Computed values

InGa2AlSb4 (space group Aem2, orthorhombic) by GGA-PBEsol (remark: doubtful: the gap is so narrow that the bands may be inverted) -> conduction-band effective mass 0.02 m_e
Ga3N2P (space group R32, rhombohedral), in the Ga3N2As lattice by r2SCAN+rVV10 -> conduction-band effective mass 0.26 m_e
RbTaCl6 (space group C2/m) by HSE06 hybrid DFT (remark: doubtful) -> conduction-band effective mass 2.12 m_e
Ag2Ge4O9 (space group Pca21) by GGA-PBEsol -> conduction-band effective mass 0.32 m_e
CaK2Se2 (space group P-3m1), -0.8% biaxial strain in the (10-10) plane by r2SCAN meta-GGA -> conduction-band effective mass 0.28 m_e
SnPt2S3Se3 (space group P3m1, trigonal), biaxially strained by -0.8% in the (0001) plane by HSE06+D3 -> conduction-band effective mass 0.47 m_e
KMgBiI6 (space group P312, trigonal), biaxially strained by +0.5% in the (0001) plane by r2SCAN meta-GGA -> conduction-band effective mass 1.06 m_e
PbSrPBr (space group R3m), +1.5% uniaxial strain along [1-100] by mBEEF -> conduction-band effective mass 0.31 m_e